At the rev-vdW-DF2 on r2SCAN+rVV10 geometries level, the reaction Si-H + HF → Si-F + H2 of one molecule with one Si-H bond in hydrogenated amorphous silicon nitride (SiN:H) with 20% H (modelled as Si44N62H26) (at one 1.47 Å bond picked as typical, with the attacked Si bonded to H at 1.47, N at 1.72, N at 1.75 and N at 1.85 Å, and the leaving H to 1 Si) (remark: barely checked against measurements; the glass is a bond-switching model; other bonds change too; probably about 0.2 eV too low, to judge by coupled cluster on molecules) shows an Ea (from the molecule's lowest state next to the bond) of 1.20 eV.
At the ωB97M-V//r2SCAN+rVV10 with a CCSD(T) cluster correction level, the reaction O-SiHCl2* + NH3 → O-SiHCl(NH2)* + HCl (co-reactant's ligand exchange; following O-H* + SiHCl3 → O-SiHCl2* + HCl; the grafted Si is bonded to one O of the surface) on hydroxylated (101) surface of α-cristobalite SiO2, 4.9 OH nm⁻², all single silanols (A = 1.63 nm² per surface cell) (remark: r2SCAN+rVV10 missed its lab check on barriers) shows an activation barrier relative to the adsorbed state of 0.51 eV, an energy of the transition state above the separated reactants of -0.11 eV, a reverse barrier (from the adsorbed state) of 0.27 eV and an energetic span of the reaction path, desorption included (largest rise from any state to a later one) of 0.79 eV.
According to r2SCAN+rVV10, the reaction As-As + H2O → As-OH + H-As of one molecule with one As-As bond in As2Se3 in non-crystalline form (for the bond with the lowest-energy transition state found) (remark: barely checked against measurements; a learned potential made the glass; probably about 0.2 eV too low, to judge by coupled cluster on molecules; a higher saddle may lie on the way) has an Ea (from the molecule's lowest state next to the bond) of 1.23 eV.
According to HSE06-D3(BJ)//r2SCAN+rVV10 with a ωB97M-V cluster correction, the etch step (*C)3Si(OH) + HF(g) + HF(g) → (*C)2SiF(OH) + *CH + HF(g) (HF breaking the Si-C back bond, with a second HF as the proton's relay) on 4H-SiC(0001), with one OH on each top Si atom (0.98 nm² cell) (remark: r2SCAN+rVV10 missed its lab check on barriers; on the hexagonally stacked one of this polytype's two terraces) has an activation barrier relative to the adsorbed reactants of 3.57 eV, a ΔETS vs. isolated reactants of 2.59 eV and a reverse barrier height measured from the adsorbed product state of 1.41 eV.
At the HSE06-D3(BJ)//r2SCAN+rVV10 with a CCSD(T) cluster correction level, the reaction NH3(g) → NH2* + H* (dissociative adsorption) at the two atoms of the upper terrace's last dimer (bare Si and bare Si) on H-covered Si(001)-(2×1) with rebonded SB step edges, apart from the reacting sites (A = 4.73 nm² per surface cell) (remark: r2SCAN+rVV10 missed its lab check on barriers) shows an activation barrier relative to the adsorbed state of 0.88 eV, an energy of the transition state above the separated reactants of -0.24 eV and a reverse reaction barrier of 1.98 eV.
According to HSE06-D3(BJ)//r2SCAN+rVV10, the reaction Ru(acac)2(CO)2 → Ru(acac)2(CO)* + CO (Ru(acac)2(CO)2 = bis(acetylacetonato)dicarbonylruthenium) on β-Si3N4(0001) with surface group densities of 6.0 nm⁻² (OH) and 6.0 nm⁻² (NH) (A = 1.50 nm² per cell) (remark: r2SCAN+rVV10 missed its lab check on barriers; a lower path may exist; the saddle may be that of another motion; the slab has a lower form) has an activation energy from the adsorbed state of 1.90 eV and a saddle-point energy relative to the isolated reactants of 0.95 eV.
At the rev-vdW-DF2//r2SCAN+rVV10 level, the etch step (*Ge)(*GeH)(*Si)Si(OH) + H2O(g) → (*GeH)(*Si)Si(OH)2 + *GeH (H2O breaking the Si-Ge back bond) on H-covered Si0.5Ge0.5(100) surface (2×1, 1 H on each dimer atom) (target Si bound before the step to O at 1.66 Å, another Si at 2.36 Å and two Ge neighbours at 2.40 and 2.47 Å, 2.40 Å bond severed, in-plane cell area 1.22 nm²) (remark: r2SCAN+rVV10 missed its lab check on barriers; one random arrangement of the alloy) shows an activation barrier relative to the adsorbed reactants of 1.43 eV, a ΔETS vs. isolated reactants of 0.95 eV and an activation energy of the reverse reaction of 1.03 eV.
According to rev-vdW-DF2//r2SCAN+rVV10, the reaction MoO2Cl2 → MoOCl* + O* + Cl* (in which further bonds part too) on bare (0001) face of ruthenium (A = 1.01 nm² per cell) (remark: r2SCAN+rVV10 missed its lab check on barriers; a higher saddle may lie on the way; the adsorbed molecule has a nearly broken bond; the saddle may be that of another motion) has an activation energy from the adsorbed state of 0.54 eV.
At the ωB97M-V//r2SCAN+rVV10 level, the etch step *Hf + *OH + HF(g) → *Hf-F + H2O(g) (HF turning OH into H2O; once the site has reacted with 1 HF) on uncovered monoclinic HfO2 (001) (surface area of 1.06 nm² per cell) (remark: not checked against measurements; a lower path may exist; the surface is metastable, as it has a lower form) shows an activation barrier relative to the adsorbed state of 0.74 eV, a ΔETS (relative to the separated reactants) of -0.05 eV and an Ea,rev (from the adsorbed products) of 0.78 eV.
At the r2SCAN+rVV10 level, the etch step *TiBr + HBr(g) → *TiBr-Br + H (on 1 O) (HBr splitting its H-Br bond; once the site has reacted with 1 HBr) on bare anatase TiO2(101) slab (simulation cell of 1.16 nm²) (remark: not checked against measurements; no saddle was found; the barrier from the intact adsorbed state is unknown) shows an E_act (measured from the beginning of the reaction pathway) of 0.00 eV.
According to optB88-vdW//r2SCAN+rVV10, the reaction Ru(CO)3(tmm·H)* + H2 → RuH(CO)3(tmm·H)* + H* (with that H on an atom that held the fragment, and then RuC7H8O3 leaves to the gas) on OH-terminated a-Ta2O5 (4.7 groups/nm²) following O–H* + Ru(tmm)(CO)3(g) → O–Ru(CO)3(tmm·H)* (A = 1.27 nm² per cell) (remark: not checked against measurements; one patch of a glass that a learned potential made; the slab has a lower form) has an activation energy from the adsorbed state of 1.05 eV, a saddle-point energy relative to the isolated reactants of 0.76 eV, a final-state energy with products adsorbed, relative to reactants at infinite separation of -0.77 eV, a ΔEr for non-interacting reactants going to non-interacting products of 0.48 eV and a desorption energy of the gaseous by-product of 1.25 eV.
According to rev-vdW-DF2//r2SCAN+rVV10, the reaction Ge2H6 → Ge2H5* + H* (with the H going to the surface's N or O, opening one of the surface's Si-N bonds) on NH2/OH/NH-terminated amorphous Si2N2O (1.7, 3.4 and 3.4 groups/nm², respectively) (A = 1.18 nm² per cell) (remark: r2SCAN+rVV10 missed its lab check on barriers; an unconfirmed saddle; its edge-sharing tetrahedra may be unusually reactive; one patch of a glass that a learned potential made; the saddle may be that of another motion; the slab has a lower form) has an activation energy from the adsorbed state of 1.52 eV and a saddle-point energy relative to the isolated reactants of 1.12 eV.
At the HSE06-D3(BJ)//r2SCAN+rVV10 level, the reaction SiH4(g) → SiH3* + H* (dissociative adsorption; SiH3 goes to the Sn atom and H to the Ge atom) at the two atoms of one dimer (bare Ge and bare Sn) on clean Ge(001)-2×1 (2.56 nm² cell) (remark: r2SCAN+rVV10 missed its lab check on barriers; the saddle covers only part of the step) shows an activation barrier relative to the adsorbed state of 0.49 eV and an energy of the transition state above the separated reactants of 0.07 eV.
According to r2SCAN+rVV10, the reaction PH3(g) → PH2* + H* (dissociative adsorption) at the two atoms of one dimer (bare Si and bare Si) on adsorbate-free Si(001)-2×1 with one P atom on the nearest crystallographically similar top site not bonded to the site (A = 2.36 nm² per surface cell) (remark: this method missed its lab check on barriers; the adsorbed state is at another site) has an activation barrier relative to the adsorbed state of 0.76 eV.
According to rev-vdW-DF2//r2SCAN+rVV10, the ligand transfer F* + BCl3 → Cl* + BFCl2, which hands Cl to a top Al atom (originally bonded to 2 O and 2 F) on a-Al2O3 with an areal fluorine density of 7.2×10¹⁴ cm⁻² (surface area of 1.11 nm² per cell) (remark: r2SCAN+rVV10 missed its lab check on barriers; a barrierless path may exist; a lower path may exist; one patch of a glass that a learned potential made; the surface is metastable, as it has a lower form) has an activation barrier relative to the adsorbed state of 0.24 eV, a ΔETS (relative to the separated reactants) of -0.17 eV, an Ea,rev (from the adsorbed products) of 0.54 eV and an effective barrier including desorption, defined as the largest rise from any state to a later state of 0.40 eV.
At the rev-vdW-DF2//r2SCAN+rVV10 level, the reaction OMe* + H* → MeOH (ligand's removal by adsorbed hydrogen; following MeOH → OMe* + H*) on Ir(111) surface, no adsorbates or surface termination groups (A = 1.02 nm² per surface cell) (remark: not checked against measurements) shows a ΔE‡ (from the start of the path) of 0.43 eV, an activation energy of the reverse reaction starting from the adsorbed products of 0.73 eV and an energetic span of the reaction path, desorption included (largest rise from any state to a later one) of 0.65 eV.
According to ωB97M-V//r2SCAN+rVV10, the ligand transfer F* + SiHCl(CH3)2 → Cl* + SiHF(CH3)2, which hands Cl to a top In atom (originally bonded to 3 O and 3 F) on fluorinated bixbyite In2O3(111), with 3.4 F per nm² (1.78 nm² cell) (remark: r2SCAN+rVV10 missed its lab check on barriers) has an activation barrier relative to the adsorbed state of 0.80 eV, a ΔETS (relative to the separated reactants) of 0.27 eV, an Ea,rev (from the adsorbed products) of 1.74 eV and an effective barrier including desorption, defined as the largest rise from any state to a later state of 0.80 eV.
According to r2SCAN+rVV10, the reaction Si-O + HBr → Si-Br + H-O of one molecule with one Si-O bond in OSG (SiCOH) with one methyl group per Si atom (modeled as Si22C22O33H66) (for the bond with the lowest-energy transition state found) (remark: barely checked against measurements; the glass is a bond-switching model; probably about 0.2 eV too low, to judge by coupled cluster on molecules) has an Ea (from the molecule's lowest state next to the bond) of 1.26 eV.
At the RPBE//r2SCAN+rVV10 level, the reaction O-H* + Si2Cl6 → O-Si(SiCl3)Cl2* + HCl (first ligand exchange; SiCl3 = trichlorosilyl) on amorphous InGaZnO4 with 6.9 OH per nm² (1.16 nm² cell) (remark: r2SCAN+rVV10 missed its lab check on barriers; a barrierless path may exist; a more strongly bound state lies off this path; one patch of a glass that a learned potential made) shows an activation barrier relative to the adsorbed state of -0.20 eV and an energetic span of the reaction path, desorption included (largest rise from any state to a later one) of 0.74 eV.
According to RPBE//r2SCAN+rVV10, the ligand transfer F* + AlH(CH3)2 → H* + AlF(CH3)2, which hands H to a top Zn atom (originally bonded to 4 F and 1 O) on fluorinated (10-10)-oriented wurtzite ZnO, fluorine areal density 11.9×10¹⁴ cm⁻² (surface area of 1.34 nm² per cell) (remark: r2SCAN+rVV10 missed its lab check on barriers; a lower path may exist; the surface is metastable, as it has a lower form) has an activation barrier relative to the adsorbed state of 0.36 eV, a ΔETS (relative to the separated reactants) of -0.59 eV, an Ea,rev (from the adsorbed products) of 1.02 eV and an effective barrier including desorption, defined as the largest rise from any state to a later state of 0.64 eV.
According to rev-vdW-DF2//r2SCAN+rVV10, the reaction Mo(MeCp)(CO)2(NO) → Mo(MeCp)(CO)2* + NO* (Mo(MeCp)(CO)2(NO) = dicarbonyl(methylcyclopentadienyl)(nitrosyl)molybdenum) on bare (0001) face of cobalt (A = 0.84 nm² per cell) (remark: r2SCAN+rVV10 missed its lab check on barriers; a higher saddle may lie on the way; other bonds change too) has an activation energy from the adsorbed state of 0.30 eV and a saddle-point energy relative to the isolated reactants of -2.78 eV.
According to rev-vdW-DF2//r2SCAN+rVV10, the reaction O-ZnEt* + H2O → O-Zn(OH)* + C2H6 (co-reactant's ligand exchange; following O-H* + ZnEt2 → O-ZnEt* + C2H6; the grafted Zn is bonded to one O and two OH of the surface) on OH-terminated β-Ga2O3(010) with 5.8 terminal OH/nm² plus 5.8 bridging OH/nm² (A = 1.37 nm² per surface cell) (remark: r2SCAN+rVV10 missed its lab check on barriers; the barrier may be largely the molecule's release from another site) has an activation barrier relative to the adsorbed state of 0.66 eV, an energy of the transition state above the separated reactants of -0.08 eV and an activation energy of the reverse reaction starting from the adsorbed products of 1.06 eV.
At the rev-vdW-DF2//r2SCAN+rVV10 level, the reaction OctPO3H2 → C8H18O3P* + H* (by C-H scission; OctPO3H2 = octylphosphonic acid) on bare (111) face of copper (A = 1.48 nm² per cell) (remark: r2SCAN+rVV10 missed its lab check on barriers; crowded by its periodic images) shows an activation energy from the adsorbed state of 1.69 eV and a saddle-point energy relative to the isolated reactants of 0.26 eV.
At the r2SCAN+rVV10 level, the reaction Cl* + H* → HCl(g) (recombinative desorption) at two bonded surface atoms (Ge-Cl and Ge-H) on otherwise H-saturated Ge(110) (A = 1.36 nm² per surface cell) (remark: this method missed its lab check on barriers) shows a barrier height of 2.00 eV, an activation energy of the reverse reaction starting from the adsorbed products of 0.14 eV and an energetic span of the reaction path, desorption included (largest rise from any state to a later one) of 2.13 eV.